Compound; System; Theory; Wiberg index of the osmium–oxo bond
[OsO4]⁰(aq); tetrahedral geometry, singlet state; ωB97M-V/SMD//B3LYP-D4 with no outer waters; 1.40